Computed values

Calculations on monoclinic AgSb3O6 [P2/m] with DFT (LDA) (remark: without LO-TO splitting) yield a highest phonon wavenumber at q = 0 (without LO–TO splitting) of 605 cm⁻¹.
With DFT-PBEsol, we obtain for Zr2Si [I4/mcm] (on the lattice of Zr2Ge) a min. optical phonon freq. at Γ (imag. as negative) of 140.5 cm⁻¹.
With PET-MAD-S 1.6 (machine-learned potential), we obtain for orthorhombic TiTaN2 [Pmn2_1] a ΔEf of -1.26 eV atom⁻¹.
Calculations on orthorhombic Al3InN4 [Amm2] (+1.5% biaxial strain in the (001) plane) with PET-OMAD-S (machine-learned potential) yield a mean κ_lat (T = 300 K) of 70.67 W/m·K and an average lattice thermal conductivity of the isotopically pure crystal at 300 K of 71.06 W/m·K.